Calculated properties

LDA run on CsKTeSe (P3m1), +2.4% uniaxial strain along [11-20] (remark: doubtful: it relaxed to a cell whose proportions differ from the given one's by over 8%) finished: reciprocal of the direction-averaged inverse hole effective mass = 1.271 mₑ, energy relative to the unstrained structure = 0.698 meV/atom, uniaxial stress (+ tensile, − compressive) = 0.184 GPa
PBEsol+D3(BJ) run on Ga8P7Sb (I-42m) finished: reciprocal of the direction-averaged inverse hole effective mass = 0.193 mₑ
r²SCAN run on CaRuO4 (I4_1/amd) finished: reciprocal of the direction-averaged inverse hole effective mass = 3.324 mₑ, maximum local spin moment = 1.072 μB
MVS run on Ca2Ta2O7 (Fd-3m), +1% uniaxial strain along [110] finished: reciprocal of the direction-averaged inverse hole effective mass = 1.718 mₑ
r²SCAN+rVV10 run on C6H6 (Pbca), +2.25% biaxial strain in the (010) plane finished: reciprocal of the direction-averaged inverse hole effective mass = 2.286 mₑ
GGA-PBEsol run on H4Hg2N2BrCl (Pmm2), +2.4% biaxial strain in the (001) plane, other dimensions held (remark: doubtful) finished: reciprocal of the direction-averaged inverse hole effective mass = 0.853 mₑ
r²SCAN+D3(BJ) run on CH3Cl3Sn (Pnma), at 3 GPa (remark: doubtful) finished: reciprocal of the direction-averaged inverse hole effective mass = 1.182 mₑ
r²SCAN run on pyrite PtN2, -1.5% biaxial strain in the (111) plane, other dimensions held finished: reciprocal of the direction-averaged inverse hole effective mass = 0.281 mₑ, energy relative to the unstrained structure = 10.14 meV/atom, mean in-plane stress σ_∥ (positive = tensile) = -12.05 GPa
TM run on wolframite-type ScTaO4, -1.2% uniaxial strain along [010] finished: reciprocal of the direction-averaged inverse hole effective mass = 2.874 mₑ
HSE run on Sr2MgH6 (P-3m1), +1% uniaxial strain along [11-20] (remark: doubtful) finished: reciprocal of the direction-averaged inverse hole effective mass = 0.522 mₑ
GLLB-SC run on A-type Y2O3 (P-3m1) finished: reciprocal of the direction-averaged inverse hole effective mass = 1.350 mₑ
GGA-PBEsol run on chalcopyrite-type ZnGeP2, -1.5% biaxial strain in the (110) plane, other dimensions held finished: reciprocal of the direction-averaged inverse hole effective mass = 0.203 mₑ, energy relative to the unstrained structure = 6.065 meV/atom, mean in-plane stress σ_∥ (positive = tensile) = -3.293 GPa [expt.: unstrained ZnGeP2 (I-42d): hole mass = 0.5 m_e (260 to 430 K, transport)]
r²SCAN+D3(BJ) run on CCl3F3Pb (C2/m) finished: reciprocal of the direction-averaged inverse hole effective mass = 3.264 mₑ
r²SCAN+rVV10 run on 2H-WTe2 (P6_3/mmc), at 3 GPa (remark: doubtful) finished: reciprocal of the direction-averaged inverse hole effective mass = 1.087 mₑ
HISS run on C4H10N2O4 (Pccn), -2% biaxial strain in the (010) plane (remark: doubtful) finished: reciprocal of the direction-averaged inverse hole effective mass = 2.902 mₑ
WC run on MgHgZn3S5 (Imm2) finished: reciprocal of the direction-averaged inverse hole effective mass = 0.462 mₑ
GGA-PBEsol run on CsK2InBr4 (I4/mmm), at 2 GPa finished: reciprocal of the direction-averaged inverse hole effective mass = 0.346 mₑ
optPBE-vdW run on Yb2FeH6 (Fm-3m) (remark: doubtful) finished: reciprocal of the direction-averaged inverse hole effective mass = 7.020 mₑ
GGA-PBEsol run on LaBi2O4Cl (P4/mmm), +1% biaxial strain in the (001) plane, other dimensions held finished: reciprocal of the direction-averaged inverse hole effective mass = 1.062 mₑ, 50th-percentile optical transition energy = 5.921 eV, energy relative to the unstrained structure = 2.180 meV/atom, mean in-plane stress σ_∥ (positive = tensile) = 2.290 GPa
r²SCAN+D4 run on K3Na2AuO2Te (P-4m2), -2% biaxial strain in the (001) plane finished: reciprocal of the direction-averaged inverse hole effective mass = 1.429 mₑ, energy relative to the unstrained structure = 4.043 meV/atom, mean in-plane stress σ_∥ (positive = tensile) = -1.270 GPa
vdW-DF2 run on LaY3Hf4O14 (R-3m), -1.5% biaxial strain in the (0001) plane (remark: doubtful) finished: reciprocal of the direction-averaged inverse hole effective mass = 0.800 mₑ
LDA run on TlAlPo2 (I4/mcm) (remark: doubtful: the gap is so narrow that the bands may be inverted) finished: reciprocal of the direction-averaged inverse hole effective mass = 0.459 mₑ
GGA-PBEsol run on scheelite-type SrMoO4 (I4_1/a), at 4 GPa (remark: doubtful) finished: reciprocal of the direction-averaged inverse hole effective mass = 2.325 mₑ
LDA run on BaPbHgO2I2 (Cm) finished: reciprocal of the direction-averaged inverse hole effective mass = 1.240 mₑ
HSE run on MgZn2Cl6 (C2/m), -2.25% biaxial strain in the (001) plane, other dimensions held (remark: doubtful) finished: reciprocal of the direction-averaged inverse hole effective mass = 1.022 mₑ
r²SCAN+D4 run on Li3AgAl4O8 (R-3m) finished: reciprocal of the direction-averaged inverse hole effective mass = 1.543 mₑ
TPSS run on K2O8IBr (I-4m2) finished: reciprocal of the direction-averaged inverse hole effective mass = 3.513 mₑ
r²SCAN run on Sr2YVO6 (P2_1/c), at 8 GPa (remark: doubtful) finished: reciprocal of the direction-averaged inverse hole effective mass = 3.886 mₑ
MS-B86bl run on CsAsCl6 (F-43m), on the lattice of CsVCl6 (remark: doubtful) finished: reciprocal of the direction-averaged inverse hole effective mass = 5.591 mₑ
vdW-DF-C09 run on orthorhombic SnSe (Pnma), -0.75% uniaxial strain along [001] finished: reciprocal of the direction-averaged inverse hole effective mass = 0.307 mₑ [expt.: unstrained SnSe (orthorhombic, Pnma): hole mass = 0.15 m_e (density-of-states)]
HSE run on Pb3STeSe (C2/m), +1.2% biaxial strain in the (100) plane (remark: doubtful) finished: reciprocal of the direction-averaged inverse hole effective mass = 0.146 mₑ
LAK run on SrCaS2O8 (R-3), +1.6% uniaxial strain along [0001], other dimensions held finished: reciprocal of the direction-averaged inverse hole effective mass = 2.802 mₑ